Relaxed structures from a DFT study of P at the coincidence interface of Mo(110) with two sheets of graphene

They can include metastable forms and reference structures, such as a clean host or a free molecule. Learned potentials proposed many of the starting structures, and made any amorphous part.

A slab (C88Mo96), relaxed in r2SCAN+rVV10 with the first 60 atoms held:
184
Lattice="1.8149 10.2666 0 -9.9819 5.1333 0 0 0 30.06" pbc="T T F"
C -5.473 10.73 9.573
C -4.086 11.024 9.614
C -4.894 8.398 9.722
C -5.863 9.403 9.737
C -6.438 11.729 9.739
C -3.52 8.694 9.757
C -3.122 10.023 9.778
C -3.699 12.345 9.825
C -6.036 13.057 9.795
C -4.665 13.352 9.801
C -5.284 7.086 10
C -2.564 7.698 10.038
C -6.088 4.4 10.061
C -4.325 6.07 10.112
C -2.96 6.374 10.145
C -7.204 9.109 10.107
C -1.772 10.313 10.148
C -7.791 11.437 10.077
C -6.99 14.052 10.092
C -4.173 2.376 10.19
C -4.732 4.732 10.185
C -8.411 5.111 10.191
C -7.046 5.419 10.156
C -6.639 6.76 10.165
C 1.209 7.289 10.248
C -1.184 7.99 10.241
C -8.188 10.099 10.226
C -3.769 3.719 10.337
C -2.386 4.034 10.342
C 0.403 4.657 10.347
C -1.989 5.363 10.343
C -0.193 6.996 10.321
C -8.987 7.451 10.337
C -7.604 7.77 10.289
C -0.783 9.33 10.274
C -1.373 11.651 10.318
C -8.371 13.76 10.276
C -1.795 1.696 10.385
C 0.005 3.324 10.447
C -0.593 5.658 10.414
C -9.383 6.122 10.379
C 0.618 9.624 10.358
C -0.797 0.695 10.466
C -1.396 3.029 10.454
Mo -7.962 4.524 12.526
Mo -5.227 4.489 12.514
Mo -3.43 7.044 12.519
Mo -6.158 7.075 12.505
Mo -7.042 9.609 12.515
Mo -7.939 12.18 12.54
Mo -2.529 12.222 12.537
Mo -1.604 1.899 12.626
Mo -2.489 4.467 12.597
Mo 0.206 4.518 12.61
Mo -8.897 7.095 12.6
Mo -0.707 7.073 12.592
Mo -4.327 9.641 12.594
Mo -1.64 9.649 12.56
Mo 1.114 9.608 12.603
Mo -5.235 12.199 12.588
C -4.353 9.769 6.492
C -6.709 10.469 6.549
C -5.334 10.777 6.478
C -4.931 12.107 6.543
C -4.756 8.441 6.581
C -2.001 9.071 6.628
C -2.978 10.078 6.555
C -7.686 11.476 6.61
C -3.558 12.412 6.648
C -7.284 12.806 6.633
C -5.91 13.112 6.628
C 0.925 6.036 6.728
C -0.053 7.042 6.734
C -3.777 7.437 6.68
C -2.404 7.742 6.674
C -6.128 8.137 6.679
C 0.348 8.371 6.726
C -7.109 9.142 6.671
C -0.631 9.378 6.728
C -2.578 11.406 6.656
C -8.26 13.81 6.742
C -4.975 3.468 6.798
C -7.325 4.169 6.766
C -5.952 4.476 6.813
C 0.525 4.711 6.85
C -5.551 5.805 6.835
C -4.178 6.113 6.815
C -1.427 6.737 6.774
C -6.528 6.813 6.817
C -8.476 8.839 6.84
C -0.231 10.704 6.842
C -1.212 11.709 6.832
C -0.673 0.74 6.936
C -3.605 3.776 6.914
C -3.201 5.107 6.906
C -8.301 5.174 6.867
C -1.827 5.412 6.896
C -7.899 6.504 6.903
C -8.877 7.511 6.946
C -7.86 15.135 6.86
C -0.27 2.07 7.002
C -2.626 2.769 6.951
C -1.251 3.077 7.01
C -0.847 4.407 6.954
Mo -6.164 3.215 14.708
Mo -3.447 3.212 14.74
Mo -7.05 5.778 14.701
Mo -4.333 5.789 14.697
Mo -2.513 8.336 14.733
Mo 0.204 8.344 14.741
Mo -7.935 8.355 14.732
Mo -5.224 8.352 14.702
Mo -8.848 10.924 14.735
Mo -6.143 10.929 14.714
Mo -3.435 10.903 14.724
Mo -0.723 10.904 14.747
Mo -7.059 13.487 14.734
Mo -0.7 3.216 14.78
Mo -9.772 5.78 14.768
Mo -1.61 5.783 14.761
Mo -1.616 1.932 16.972
Mo -7.956 4.495 16.957
Mo -5.245 4.502 16.955
Mo -2.526 4.503 16.963
Mo 0.214 4.498 16.97
Mo -8.859 7.061 16.963
Mo -6.141 7.063 16.954
Mo -3.431 7.068 16.955
Mo -0.698 7.061 16.969
Mo -7.048 9.631 16.96
Mo -4.335 9.632 16.953
Mo -1.615 9.628 16.967
Mo 1.109 9.633 16.971
Mo -7.958 12.2 16.964
Mo -5.238 12.198 16.955
Mo -2.525 12.2 16.964
Mo -6.149 3.218 19.192
Mo -3.429 3.216 19.193
Mo -0.702 3.215 19.19
Mo -9.775 5.781 19.191
Mo -7.053 5.782 19.192
Mo -4.333 5.782 19.191
Mo -1.611 5.781 19.19
Mo -7.957 8.348 19.193
Mo -5.238 8.346 19.191
Mo -2.52 8.349 19.189
Mo 0.205 8.348 19.196
Mo -8.866 10.914 19.197
Mo -6.144 10.914 19.19
Mo -3.428 10.916 19.191
Mo -0.706 10.915 19.198
Mo -7.053 13.481 19.19
Mo -1.61 1.931 21.426
Mo -7.962 4.5 21.426
Mo -5.241 4.498 21.426
Mo -2.518 4.497 21.426
Mo 0.205 4.499 21.426
Mo -8.869 7.066 21.427
Mo -6.146 7.065 21.425
Mo -3.425 7.063 21.426
Mo -0.703 7.066 21.428
Mo -7.053 9.629 21.426
Mo -4.332 9.631 21.425
Mo -1.611 9.633 21.427
Mo 1.113 9.631 21.428
Mo -7.961 12.197 21.427
Mo -5.241 12.199 21.425
Mo -2.519 12.2 21.426
Mo -6.148 3.216 23.556
Mo -3.425 3.216 23.554
Mo -0.703 3.215 23.555
Mo -9.778 5.782 23.555
Mo -7.056 5.78 23.555
Mo -4.331 5.783 23.555
Mo -1.61 5.781 23.554
Mo -7.961 8.347 23.554
Mo -5.239 8.348 23.556
Mo -2.519 8.349 23.555
Mo 0.205 8.348 23.555
Mo -8.869 10.913 23.554
Mo -6.146 10.914 23.555
Mo -3.426 10.915 23.555
Mo -0.703 10.916 23.554
Mo -7.053 13.48 23.556

A slab (C88Mo96P, net moment 3 μB), relaxed in r2SCAN+rVV10 with the first 60 atoms held:
185
Lattice="1.8149 10.2666 0 -9.9819 5.1333 0 0 0 30.06" pbc="T T F"
C -5.473 10.73 9.573
C -4.086 11.024 9.614
C -4.894 8.398 9.722
C -5.863 9.403 9.737
C -6.438 11.729 9.739
C -3.52 8.694 9.757
C -3.122 10.023 9.778
C -3.699 12.345 9.825
C -6.036 13.057 9.795
C -4.665 13.352 9.801
C -5.284 7.086 10
C -2.564 7.698 10.038
C -6.088 4.4 10.061
C -4.325 6.07 10.112
C -2.96 6.374 10.145
C -7.204 9.109 10.107
C -1.772 10.313 10.148
C -7.791 11.437 10.077
C -6.99 14.052 10.092
C -4.173 2.376 10.19
C -4.732 4.732 10.185
C -8.411 5.111 10.191
C -7.046 5.419 10.156
C -6.639 6.76 10.165
C 1.209 7.289 10.248
C -1.184 7.99 10.241
C -8.188 10.099 10.226
C -3.769 3.719 10.337
C -2.386 4.034 10.342
C 0.403 4.657 10.347
C -1.989 5.363 10.343
C -0.193 6.996 10.321
C -8.987 7.451 10.337
C -7.604 7.77 10.289
C -0.783 9.33 10.274
C -1.373 11.651 10.318
C -8.371 13.76 10.276
C -1.795 1.696 10.385
C 0.005 3.324 10.447
C -0.593 5.658 10.414
C -9.383 6.122 10.379
C 0.618 9.624 10.358
C -0.797 0.695 10.466
C -1.396 3.029 10.454
Mo -7.962 4.524 12.526
Mo -5.227 4.489 12.514
Mo -3.43 7.044 12.519
Mo -6.158 7.075 12.505
Mo -7.042 9.609 12.515
Mo -7.939 12.18 12.54
Mo -2.529 12.222 12.537
Mo -1.604 1.899 12.626
Mo -2.489 4.467 12.597
Mo 0.206 4.518 12.61
Mo -8.897 7.095 12.6
Mo -0.707 7.073 12.592
Mo -4.327 9.641 12.594
Mo -1.64 9.649 12.56
Mo 1.114 9.608 12.603
Mo -5.235 12.199 12.588
P -7.75 6.349 3.53
C -4.654 9.686 6.498
C -4.25 11.018 6.482
C -6.606 11.716 6.539
C -5.231 12.025 6.513
C -3.675 8.68 6.571
C -2.3 8.988 6.603
C -6.028 9.38 6.583
C -1.898 10.318 6.632
C -7.008 10.386 6.598
C -2.877 11.324 6.586
C -7.582 12.723 6.632
C -4.829 13.351 6.641
C -4.293 2.382 6.731
C -5.272 3.388 6.739
C -7.622 4.087 6.749
C 1.027 7.282 6.694
C -4.075 7.355 6.701
C -1.324 7.982 6.694
C -6.427 8.057 6.744
C 0.049 8.289 6.711
C -7.181 14.05 6.727
C -4.872 4.714 6.843
C -5.848 5.722 6.848
C 0.627 5.954 6.775
C -3.098 6.351 6.809
C -1.725 6.656 6.791
C -5.447 7.051 6.771
C 0.451 9.617 6.77
C -8.375 10.082 6.764
C -0.529 10.623 6.777
C -8.158 15.054 6.835
C -1.944 1.681 6.907
C -2.925 2.687 6.888
C -3.5 5.023 6.89
C -7.221 5.413 6.869
C -0.746 5.651 6.871
C -8.197 6.42 6.945
C -7.794 7.751 6.894
C -8.774 8.757 6.909
C -0.571 1.986 6.995
C -0.166 3.318 7
C -2.522 4.016 6.951
C -1.147 4.324 6.972
C -9.572 6.113 6.955
Mo -6.164 3.215 14.708
Mo -3.447 3.212 14.74
Mo -7.05 5.778 14.701
Mo -4.333 5.789 14.698
Mo -2.513 8.336 14.732
Mo 0.204 8.344 14.741
Mo -7.935 8.356 14.732
Mo -5.224 8.352 14.702
Mo -8.848 10.924 14.735
Mo -6.142 10.929 14.714
Mo -3.435 10.903 14.725
Mo -0.723 10.903 14.747
Mo -7.06 13.487 14.734
Mo -0.7 3.216 14.78
Mo -9.772 5.779 14.768
Mo -1.611 5.782 14.76
Mo -1.616 1.932 16.972
Mo -7.956 4.495 16.957
Mo -5.246 4.502 16.955
Mo -2.526 4.503 16.963
Mo 0.214 4.497 16.97
Mo -8.859 7.061 16.963
Mo -6.142 7.063 16.954
Mo -3.431 7.068 16.955
Mo -0.698 7.061 16.969
Mo -7.048 9.631 16.96
Mo -4.335 9.632 16.953
Mo -1.615 9.628 16.967
Mo 1.109 9.633 16.971
Mo -7.958 12.2 16.964
Mo -5.238 12.198 16.955
Mo -2.525 12.2 16.964
Mo -6.149 3.217 19.192
Mo -3.429 3.216 19.193
Mo -0.702 3.215 19.19
Mo -9.775 5.781 19.191
Mo -7.053 5.782 19.192
Mo -4.333 5.781 19.191
Mo -1.611 5.781 19.19
Mo -7.957 8.348 19.193
Mo -5.238 8.346 19.191
Mo -2.519 8.349 19.189
Mo 0.205 8.348 19.196
Mo -8.866 10.914 19.197
Mo -6.144 10.914 19.19
Mo -3.428 10.916 19.191
Mo -0.706 10.915 19.198
Mo -7.053 13.481 19.19
Mo -1.61 1.931 21.426
Mo -7.961 4.5 21.426
Mo -5.241 4.498 21.426
Mo -2.518 4.497 21.426
Mo 0.205 4.499 21.426
Mo -8.869 7.066 21.427
Mo -6.146 7.065 21.425
Mo -3.425 7.063 21.425
Mo -0.703 7.066 21.428
Mo -7.053 9.629 21.426
Mo -4.332 9.631 21.425
Mo -1.61 9.632 21.427
Mo 1.113 9.63 21.428
Mo -7.961 12.197 21.427
Mo -5.24 12.199 21.425
Mo -2.519 12.2 21.426
Mo -6.148 3.216 23.556
Mo -3.425 3.216 23.554
Mo -0.702 3.215 23.555
Mo -9.777 5.782 23.555
Mo -7.055 5.78 23.555
Mo -4.331 5.783 23.555
Mo -1.61 5.781 23.554
Mo -7.961 8.347 23.554
Mo -5.239 8.348 23.556
Mo -2.519 8.349 23.555
Mo 0.205 8.348 23.555
Mo -8.869 10.913 23.554
Mo -6.145 10.914 23.555
Mo -3.426 10.915 23.555
Mo -0.703 10.916 23.554
Mo -7.053 13.48 23.556

A slab (C88Mo96), relaxed in r2SCAN+rVV10 with the first 60 atoms held:
184
Lattice="1.8149 10.2666 0 -9.9819 5.1333 0 0 0 30.06" pbc="T T F"
C -5.473 10.73 9.573
C -4.086 11.024 9.614
C -4.894 8.398 9.722
C -5.863 9.403 9.737
C -6.438 11.729 9.739
C -3.52 8.694 9.757
C -3.122 10.023 9.778
C -3.699 12.345 9.825
C -6.036 13.057 9.795
C -4.665 13.352 9.801
C -5.284 7.086 10
C -2.564 7.698 10.038
C -6.088 4.4 10.061
C -4.325 6.07 10.112
C -2.96 6.374 10.145
C -7.204 9.109 10.107
C -1.772 10.313 10.148
C -7.791 11.437 10.077
C -6.99 14.052 10.092
C -4.173 2.376 10.19
C -4.732 4.732 10.185
C -8.411 5.111 10.191
C -7.046 5.419 10.156
C -6.639 6.76 10.165
C 1.209 7.289 10.248
C -1.184 7.99 10.241
C -8.188 10.099 10.226
C -3.769 3.719 10.337
C -2.386 4.034 10.342
C 0.403 4.657 10.347
C -1.989 5.363 10.343
C -0.193 6.996 10.321
C -8.987 7.451 10.337
C -7.604 7.77 10.289
C -0.783 9.33 10.274
C -1.373 11.651 10.318
C -8.371 13.76 10.276
C -1.795 1.696 10.385
C 0.005 3.324 10.447
C -0.593 5.658 10.414
C -9.383 6.122 10.379
C 0.618 9.624 10.358
C -0.797 0.695 10.466
C -1.396 3.029 10.454
Mo -7.962 4.524 12.526
Mo -5.227 4.489 12.514
Mo -3.43 7.044 12.519
Mo -6.158 7.075 12.505
Mo -7.042 9.609 12.515
Mo -7.939 12.18 12.54
Mo -2.529 12.222 12.537
Mo -1.604 1.899 12.626
Mo -2.489 4.467 12.597
Mo 0.206 4.518 12.61
Mo -8.897 7.095 12.6
Mo -0.707 7.073 12.592
Mo -4.327 9.641 12.594
Mo -1.64 9.649 12.56
Mo 1.114 9.608 12.603
Mo -5.235 12.199 12.588
C -4.403 9.645 6.502
C -3.999 10.977 6.498
C -6.356 11.676 6.52
C -4.98 11.984 6.514
C -3.424 8.639 6.585
C -2.051 8.947 6.628
C -5.778 9.339 6.562
C -6.759 10.345 6.57
C -2.628 11.283 6.62
C -7.333 12.682 6.612
C -4.579 13.309 6.644
C -7.373 4.047 6.732
C 1.277 7.241 6.681
C -3.825 7.314 6.706
C -1.074 7.941 6.709
C -6.177 8.015 6.714
C 0.299 8.248 6.715
C -8.125 10.041 6.735
C -1.649 10.277 6.665
C -6.931 14.009 6.708
C -4.044 2.34 6.764
C -5.023 3.346 6.759
C -6.972 5.373 6.841
C -5.599 5.682 6.835
C 0.876 5.913 6.758
C -2.848 6.31 6.819
C -1.475 6.614 6.8
C -5.198 7.01 6.756
C 0.7 9.576 6.777
C -0.28 10.581 6.799
C -7.908 15.013 6.822
C -1.694 1.64 6.923
C -2.675 2.645 6.914
C -4.622 4.673 6.853
C -3.25 4.982 6.904
C -0.495 5.61 6.867
C -9.322 6.073 6.932
C -7.948 6.38 6.907
C -7.545 7.71 6.855
C -8.525 8.717 6.878
C -0.319 1.946 6.987
C 0.085 3.277 6.985
C -2.272 3.975 6.966
C -0.897 4.283 6.971
Mo -6.164 3.215 14.708
Mo -3.447 3.212 14.74
Mo -7.05 5.778 14.701
Mo -4.333 5.789 14.698
Mo -2.513 8.336 14.732
Mo 0.204 8.344 14.741
Mo -7.935 8.355 14.732
Mo -5.224 8.352 14.702
Mo -8.848 10.924 14.735
Mo -6.142 10.928 14.714
Mo -3.435 10.903 14.724
Mo -0.724 10.903 14.747
Mo -7.059 13.487 14.734
Mo -0.7 3.216 14.78
Mo -9.772 5.779 14.768
Mo -1.611 5.782 14.761
Mo -1.616 1.932 16.972
Mo -7.956 4.495 16.957
Mo -5.245 4.502 16.955
Mo -2.526 4.503 16.963
Mo 0.214 4.497 16.97
Mo -8.859 7.061 16.963
Mo -6.141 7.063 16.954
Mo -3.431 7.068 16.955
Mo -0.698 7.061 16.969
Mo -7.048 9.631 16.96
Mo -4.335 9.632 16.953
Mo -1.614 9.628 16.967
Mo 1.109 9.633 16.971
Mo -7.958 12.2 16.964
Mo -5.238 12.198 16.955
Mo -2.525 12.2 16.964
Mo -6.149 3.217 19.192
Mo -3.429 3.216 19.193
Mo -0.702 3.215 19.19
Mo -9.775 5.781 19.191
Mo -7.053 5.782 19.192
Mo -4.333 5.781 19.191
Mo -1.611 5.781 19.19
Mo -7.957 8.348 19.193
Mo -5.238 8.346 19.191
Mo -2.519 8.348 19.189
Mo 0.205 8.348 19.196
Mo -8.866 10.914 19.197
Mo -6.144 10.914 19.19
Mo -3.428 10.915 19.191
Mo -0.706 10.915 19.198
Mo -7.053 13.481 19.19
Mo -1.61 1.931 21.426
Mo -7.961 4.5 21.426
Mo -5.241 4.498 21.426
Mo -2.518 4.497 21.426
Mo 0.205 4.499 21.426
Mo -8.869 7.066 21.427
Mo -6.146 7.064 21.425
Mo -3.425 7.063 21.425
Mo -0.703 7.065 21.427
Mo -7.053 9.629 21.426
Mo -4.331 9.631 21.425
Mo -1.61 9.632 21.427
Mo 1.113 9.63 21.428
Mo -7.961 12.197 21.427
Mo -5.24 12.199 21.425
Mo -2.519 12.2 21.426
Mo -6.148 3.216 23.556
Mo -3.425 3.216 23.554
Mo -0.702 3.215 23.555
Mo -9.777 5.782 23.555
Mo -7.055 5.78 23.555
Mo -4.331 5.783 23.555
Mo -1.61 5.781 23.554
Mo -7.961 8.347 23.554
Mo -5.239 8.348 23.556
Mo -2.519 8.349 23.555
Mo 0.205 8.348 23.555
Mo -8.869 10.913 23.554
Mo -6.145 10.914 23.555
Mo -3.426 10.915 23.555
Mo -0.703 10.916 23.554
Mo -7.053 13.48 23.556
